Computed values

a-HfO2 (6.7 OH/nm²), reaction O-H* + HfCp2Me2 → O-Hf(C5H5)2Me* + CH4 (HfCp2Me2 = bis(cyclopentadienyl)dimethylhafnium) at a full inhibitor layer of butanethiol (bound by BuSH + OH* → C4H9S* + H2O; 3.3 per nm²), less one molecule per cell,, surface cell area 1.19 nm², p = 10 Pa / transition-state theory on r²SCAN+rVV10 (remark: not checked against measurements; one patch of a glass that a learned potential made; with estimated vibrations) / Arrhenius activation energy of desorption of the gaseous product (250 °C): 0.02 eV / log10 of the prefactor of desorption of the gaseous product in s⁻¹ (250 °C): 12.9 / log10 of the rate constant of desorption of the gaseous product in s⁻¹ (250 °C): 12.8
a-SiO2 (4.1 OH/nm²), reaction O-H* + Hf(NMe2)4 → O-Hf(NMe2)3* + HNMe2 (Hf(NMe2)4 = tetrakis(dimethylamido)hafnium) at a full inhibitor layer of butyl(dimethylamino)dimethylsilane (bound by SiMe2(nBu)(NMe2) + H* → SiC6H15* + C2H7N; 2.1 per nm²), less one molecule per cell,, surface cell area 1.45 nm², p = 10 Pa / transition-state theory on r²SCAN+rVV10 (remark: not checked against measurements; one patch of a glass that a learned potential made; the slab has a lower form; with estimated vibrations) / Arrhenius activation energy of desorption of the gaseous product (250 °C): 0.40 eV / log10 of the prefactor of desorption of the gaseous product in s⁻¹ (250 °C): 16.8 / log10 of the rate constant of desorption of the gaseous product in s⁻¹ (250 °C): 13.0
a-Si3N4 surface bearing 4.3 NH2 groups and 4.3 NH groups per nm², reaction [C2H2N3]* + HfCl4 → Cl* + [C2H2N3]HfCl3 at a full inhibitor layer of 1,2,4-triazole (bound by triazole + NH2* → C2H2N3* + NH3; 3.4 per nm²), less one molecule per cell,, surface cell area 1.16 nm², p = 10 Pa / transition-state theory on r²SCAN+rVV10 (remark: not checked against measurements; its edge-sharing tetrahedra may be unusually reactive; one patch of a glass that a learned potential made; the slab has a lower form; with estimated vibrations) / Arrhenius activation energy of desorption of the gaseous product (250 °C): 0.79 eV / log10 of the prefactor of desorption of the gaseous product in s⁻¹ (250 °C): 18.0 / log10 of the rate constant of desorption of the gaseous product in s⁻¹ (250 °C): 10.4
amorphous Al2O3 with 7.2 OH per nm², reaction [C2H5O]* + MoOCl4 → Cl* + [C2H5O]MoOCl3 at a full inhibitor layer of ethanol (bound by EtOH + OH* → C2H5O* + H2O; 5.4 per nm²), less one molecule per cell,, 1.11 nm² cell, gas at 10 Pa / transition-state theory on r²SCAN+rVV10 (remark: not checked against measurements; in the adsorbed product the ligand only bridges to the surface; one patch of a glass that a learned potential made; the slab has a lower form; with estimated vibrations) / Arrhenius activation energy of desorption of the gaseous product (400 °C): 0.98 eV / log10 of the prefactor of desorption of the gaseous product in s⁻¹ (400 °C): 18.9 / log10 of the rate constant of desorption of the gaseous product in s⁻¹ (400 °C): 11.6
amorphous Ta2O5 with 4.7 OH per nm², reaction O-H* + RuCp2 → O-Ru(C5H5)* + CpH (RuCp2 = bis(cyclopentadienyl)ruthenium), 1.27 nm² cell, gas at 10 Pa / transition-state theory on rev-vdW-DF2//r²SCAN+rVV10 (remark: not checked against measurements; one patch of a glass that a learned potential made; the slab has a lower form) / Arrhenius activation energy of desorption of the gaseous product (250 °C): 1.22 eV / log10 of the rate constant of desorption of the gaseous product in s⁻¹ (250 °C): 6.4